DFT results

1. Sn3Te2Se (Cmc21): r2SCAN+rVV10 density 6.22 g/cm³, cohesive energy 3.34 eV/atom
2. Zr2Al5Si (P4/mmm): DFT-r2SCAN density 4.21 g/cm³, cohesive energy 4.74 eV/atom, states at Fermi level 0.218 per eV per atom
3. Na6CuIn7Se14 (R3): DFT-r2SCAN density 5.24 g/cm³, energy above competing phases 36 meV/atom, cohesive energy 3.14 eV/atom
4. Zn(C2H3O2)2·2H2O (C2/c): r2SCAN+rVV10 density 2.02 g/cm³, energy above competing phases 68 meV/atom, cohesive energy 4.33 eV/atom
5. Ca2AgBi (Fm-3m): r2SCAN+rVV10 density 6.03 g/cm³, energy above competing phases 94 meV/atom, cohesive energy 3.21 eV/atom, states at Fermi level 0.05 per eV per atom
6. Zn2PtO3 (P-4m2): DFT-r2SCAN density 8.50 g/cm³, energy above competing phases 58 meV/atom, cohesive energy 4.07 eV/atom
7. CdInSbTe (R3m): r2SCAN+rVV10 density 5.70 g/cm³, energy above competing phases 17 meV/atom, cohesive energy 2.66 eV/atom
8. Hf2Ni2GaAs (I-42d): DFT-r2SCAN density 10.40 g/cm³, energy above competing phases -7 meV/atom, cohesive energy 5.42 eV/atom
9. TaFe2Ru9Ga2Al4 (C2/m): DFT-r2SCAN density 9.91 g/cm³, energy above competing phases 16 meV/atom, cohesive energy 5.73 eV/atom, states at Fermi level 0.66 per eV per atom
10. ordered Mg0.5Cd0.5S (P3m1): r2SCAN+rVV10 density 3.52 g/cm³, energy above competing phases 28 meV/atom, cohesive energy 3.53 eV/atom
11. Mn2Ge (P-3m1): DFT-r2SCAN density 6.82 g/cm³, energy above competing phases 98 meV/atom, states at Fermi level 0.33 per eV per atom
12. Nb6InSi (Pm-3): DFT-r2SCAN density 8.24 g/cm³, energy above competing phases 81 meV/atom, cohesive energy 5.91 eV/atom, states at Fermi level 1.30 per eV per atom
13. Pb2Bi2O7 (Cc): DFT-r2SCAN density 9.05 g/cm³, energy above competing phases 64 meV/atom, cohesive energy 3.80 eV/atom
14. MgNiP2O7 (C2): r2SCAN+U density 3.66 g/cm³, energy above competing phases 7 meV/atom
15. CoSn (P6/mmm): DFT-r2SCAN density 8.62 g/cm³, energy above competing phases 52 meV/atom, cohesive energy 3.94 eV/atom, states at Fermi level 0.51 per eV per atom
16. TiMnB4 (P6/mmm): DFT-r2SCAN density 4.96 g/cm³, energy above competing phases 0 meV/atom, cohesive energy 6.15 eV/atom, states at Fermi level 0.13 per eV per atom